Calculated properties

We ran DFT (r2SCAN) on a substitutional Tc impurity in Si (net spin 2 μB at charge +1 and 1 μB at charge 0) (remark: one charge would lose its carrier to a band; such values missed their lab check) and found that its relaxation energy (charge +1, from the geometry of charge 0) is 0.06 eV, its Huang Rhys factor (charge +1, from the geometry of charge 0) is 1.6, its effective phonon energy (charge +1, along the +1/0 configuration coordinate) is 34 meV, its relaxation energy (charge 0, from the geometry of charge +1) is 0.06 eV, its Huang Rhys factor (charge 0, from the geometry of charge +1) is 1.7 and its effective phonon energy (charge 0, along the +1/0 configuration coordinate) is 36 meV.

We ran hybrid DFT (HSE06) on N interstitial near the SiO₂/Si₃N₄ interface (1.2 Å into the amorphous SiO2 from interface 1, bonded to 1 N at charge +3, bonded to 3 Si at charge -3) (remark: one site in one model; a metastable level; includes a wider rearrangement of the stack; the defect moves or rebonds away from this site; not converged with the cell's size; this method missed its lab check; includes rebonding) and found that its vertical level above valence band of amorphous Si3N4 (charge -2 to -3) is 3.27 eV, its relaxation energy after the vertical transition (charge -2 to -3) is 1.45 eV, its vertical level above valence band of amorphous Si3N4 (charge -3 to -2) is 0.58 eV, its relaxation energy after the vertical transition (charge -3 to -2) is 1.24 eV and its mass-weighted displacement ΔQ between the charge states (-2/-3) is 3.6 amu^½ Å.

We ran hybrid DFT (HSE06) on P at the O position in β-Ga₂O₃ (C2/m, No. 12) (on the O site with 3 Ga neighbours at a mean 1.91 Å, net spin 1 μB at charge +2 and 0 μB at charge +1, in a metastable form at charge +1) (remark: one charge is never the lowest (negative U)) and found that its mass-weighted displacement ΔQ between the charge states (+2/+1) is 3.01 amu^½ Å and its largest displacement of an atom between the charge states (+2/+1) is 0.19 Å.

When Li at the Ga position next to Sc at the Ga position in GaN (net spin 1 μB at charge -1 and 0 μB at charge -2) is calculated with DD-r2SCAN (remark: such values missed their lab check), the emission width at 0 K (electron capture at charge -1) is 0.47 eV and the emission width at 0 K (hole capture at charge -2) is 0.35 eV.